Calculated properties

One impact of a neutral 25 eV Ar atom on α-cristobalite SiO2(101) with trimethylsiloxy and OH coverages of 2.4 and 2.4 nm⁻² (incident along the normal, aimed at a point 0.1 Å from the highest Si atom, on a line that passes 0.87 Å from H 2.2 Å above the top and 1.28 Å from C 1.2 Å above the top, slab at 0 K, depths below the host's highest atom, negative above it) was studied in r²SCAN molecular dynamics (remark: the total energy wasn't well conserved; one trajectory, not a mean), where its kinetic energy of the substrate at t = 40.6 fs equals 7.82 eV, its kinetic energy of the substrate at t = 46.2 fs equals 11.67 eV, its kinetic energy of the substrate at t = 96.6 fs equals 8.99 eV, its kinetic energy of the substrate at t = 142.1 fs equals 8.54 eV, its kinetic energy of the substrate at t = 164.7 fs equals 7.51 eV and its kinetic energy of the substrate at t = 210.4 fs equals 7.97 eV.
Within r²SCAN molecular dynamics, one impact of a neutral 15 eV Ar atom on pristine TiN(100) (incident along the normal, on a line that passes 1.08 Å from N at the top and 1.12 Å from Ti 0.2 Å below the top, slab at 0 K, depths below the host's highest atom, negative above it) (remark: one trajectory, not a mean) is found to have a kinetic energy of the substrate at t = 61.5 fs of 3.71 eV, a kinetic energy of the substrate at t = 81.2 fs of 3.68 eV, a kinetic energy of the substrate at t = 98 fs of 5.36 eV, a kinetic energy of the substrate at t = 112 fs of 5.91 eV, a kinetic energy of the substrate at t = 126.1 fs of 5.73 eV and a kinetic energy of the substrate at t = 140.1 fs of 5.52 eV.
One impact of a neutral 15 eV Ar atom on isolated h-BN monolayer (incident along the normal, aimed at a point 0.1 Å from the middle of the widest gap between the top atoms, on a line that passes 1.35 Å from N at the top and 1.38 Å from B at the top, slab at 0 K, depths below the host's highest atom, negative above it) was studied in r²SCAN molecular dynamics (remark: one trajectory, not a mean), where its kinetic energy of the substrate at t = 1.3 fs equals 0.00 eV, its kinetic energy of the substrate at t = 8.9 fs equals 0.00 eV, its kinetic energy of the substrate at t = 16.6 fs equals 0.07 eV, its kinetic energy of the substrate at t = 26.7 fs equals 2.13 eV, its kinetic energy of the substrate at t = 62.9 fs equals 6.15 eV and its kinetic energy of the substrate at t = 87.6 fs equals 8.40 eV.
Within r²SCAN molecular dynamics, one impact of a neutral 5 eV H atom on ML WS2 (incident along the normal, on a line that passes 0.49 Å from S at the top and 1.42 Å from W 1.6 Å below the top, slab at 0 K, depths below the host's highest atom, negative above it) (remark: one trajectory, not a mean) is found to have a kinetic energy of the substrate at t = 11.3 fs of 0.28 eV, a kinetic energy of the substrate at t = 13.4 fs of 0.25 eV, a kinetic energy of the substrate at t = 17.6 fs of 0.18 eV, a kinetic energy of the substrate at t = 21.8 fs of 0.10 eV, a kinetic energy of the substrate at t = 28 fs of 0.04 eV and a kinetic energy of the substrate at t = 32.2 fs of 0.06 eV.
Within r²SCAN molecular dynamics, one impact of a neutral 50 eV Ar atom on (100)-oriented Si slab with a 2×1 reconstruction and every dimer atom singly terminated by F (incident at 55° from the normal, on a line that passes 1.84 Å from F 1.5 Å above the top and 1.23 Å from F 1.5 Å above the top, slab at 0 K, depths below the host's highest atom, negative above it) (remark: one trajectory, not a mean) is found to have a kinetic energy of the substrate at t = 26.2 fs of 1.00 eV, a kinetic energy of the substrate at t = 30.5 fs of 1.27 eV, a kinetic energy of the substrate at t = 42.4 fs of 14.27 eV, a kinetic energy of the substrate at t = 53.2 fs of 19.07 eV, a kinetic energy of the substrate at t = 107.4 fs of 17.28 eV and a kinetic energy of the substrate at t = 257 fs of 11.10 eV.
Within r²SCAN molecular dynamics, one impact of a neutral 50 eV Ar atom on bare monoclinic HfO2(-111) (incident at 75° from the normal, on a line that passes 0.52 Å from O at the top and 1.84 Å from Hf 0.9 Å below the top, slab at 0 K, depths below the host's highest atom, negative above it) (remark: one trajectory, not a mean) is found to have a kinetic energy of the substrate at t = 112.5 fs of 11.23 eV, a kinetic energy of the substrate at t = 152.7 fs of 12.20 eV and a kinetic energy of the substrate at t = 276.3 fs of 11.51 eV.
One impact of a neutral 25 eV H atom on rearranged form of amorphous Si3N4 with NH2 and NH (incident along the normal, on a line that passes 1.12 Å from N 4.2 Å below the top and 0.41 Å from Si 5.2 Å below the top, slab at 0 K, depths below the host's highest atom, negative above it) was studied in r²SCAN molecular dynamics (remark: one trajectory, not a mean; a learned potential made the glass), where its kinetic energy of the substrate at t = 0.1 fs equals 0.00 eV, its kinetic energy of the substrate at t = 1 fs equals 0.00 eV, its kinetic energy of the substrate at t = 2 fs equals 0.00 eV, its kinetic energy of the substrate at t = 2.9 fs equals 0.00 eV, its kinetic energy of the substrate at t = 3.8 fs equals 0.00 eV and its kinetic energy of the substrate at t = 4.7 fs equals 0.00 eV.
Within r²SCAN molecular dynamics, one impact of a neutral 25 eV Kr atom on Mo(110) + 0.5 ML O (3-fold hollow, 2×1) (incident along the normal, aimed at a point 0.1 Å from the highest Mo atom, on a line that passes 1.77 Å from O 1.1 Å above the top and 1.78 Å from O 1.1 Å above the top, slab at 0 K, depths below the host's highest atom, negative above it) (remark: one trajectory, not a mean) is found to have a kinetic energy of the substrate at t = 249.2 fs of 11.38 eV and a kinetic energy of the substrate at t = 375.2 fs of 5.57 eV.
Within r²SCAN molecular dynamics, one impact of a neutral 5 eV Cl atom on bare Cu(111) (incident along the normal, on a line that passes 0.71 Å from Cu at the top and 1.90 Å from Cu at the top, slab at 0 K, depths below the host's highest atom, negative above it) (remark: the total energy wasn't well conserved; one trajectory, not a mean) is found to have a kinetic energy of the substrate at t = 70.9 fs of 3.10 eV, a kinetic energy of the substrate at t = 87.8 fs of 2.26 eV, a kinetic energy of the substrate at t = 166.3 fs of 2.32 eV, a kinetic energy of the substrate at t = 261.7 fs of 2.21 eV, a kinetic energy of the substrate at t = 382.4 fs of 2.06 eV and a kinetic energy of the substrate at t = 495.4 fs of 1.86 eV.
One impact of a neutral 15 eV Ar atom on pristine MgO(100) (incident along the normal, aimed at a point 0.1 Å from the middle of the widest gap between the top atoms, on a line that passes 1.40 Å from O at the top and 1.45 Å from Mg at the top, slab at 0 K, depths below the host's highest atom, negative above it) was studied in r²SCAN molecular dynamics (remark: the total energy wasn't well conserved; one trajectory, not a mean), where its kinetic energy of the substrate at t = 206.1 fs equals 3.92 eV.
One impact of a neutral 50 eV Ar atom on free sheet of graphene (incident at 55° from the normal, on a line that passes 1.92 Å from C at the top and 1.27 Å from C at the top, slab at 0 K, depths below the host's highest atom, negative above it) was studied in r²SCAN molecular dynamics (remark: one trajectory, not a mean), where its kinetic energy of the substrate at t = 0.8 fs equals 0.00 eV, its kinetic energy of the substrate at t = 5 fs equals 0.00 eV, its kinetic energy of the substrate at t = 9.2 fs equals 0.00 eV, its kinetic energy of the substrate at t = 13.4 fs equals 0.02 eV, its kinetic energy of the substrate at t = 17.6 fs equals 0.18 eV and its kinetic energy of the substrate at t = 21.9 fs equals 1.07 eV.
One impact of a neutral 25 eV H atom on amorphous Al2O3 bearing F, in a rearranged configuration (incident along the normal, on a line that passes 1.32 Å from F 0.7 Å above the top and 1.45 Å from Al 0.5 Å below the top, slab at 0 K, depths below the host's highest atom, negative above it) was studied in r²SCAN molecular dynamics (remark: one trajectory, not a mean; a learned potential made the glass), where its kinetic energy of the substrate at t = 61.4 fs equals 1.58 eV.
Within r²SCAN molecular dynamics, one impact of a neutral 5 eV H atom on GaN(0001), with three Cl for every four top Ga atoms (incident along the normal, aimed at a point 0.1 Å from the highest Ga atom, on a line that passes 1.78 Å from Cl 1.8 Å above the top and 1.85 Å from Cl 1.8 Å above the top, slab at 0 K, depths below the host's highest atom, negative above it) (remark: one trajectory, not a mean) is found to have a kinetic energy of the substrate at t = 0.3 fs of 0.00 eV, a kinetic energy of the substrate at t = 2.3 fs of 0.00 eV, a kinetic energy of the substrate at t = 4.4 fs of 0.00 eV, a kinetic energy of the substrate at t = 6.5 fs of 0.00 eV, a kinetic energy of the substrate at t = 8.7 fs of 0.01 eV and a kinetic energy of the substrate at t = 11.4 fs of 0.11 eV.
Within r²SCAN molecular dynamics, one impact of a neutral 35 eV Ar atom on ML WSe2 (incident along the normal, on a line that passes 0.51 Å from Se at the top and 1.48 Å from W 1.7 Å below the top, slab at 0 K, depths below the host's highest atom, negative above it) (remark: one trajectory, not a mean) is found to have a kinetic energy of the substrate at t = 671.8 fs of 7.37 eV.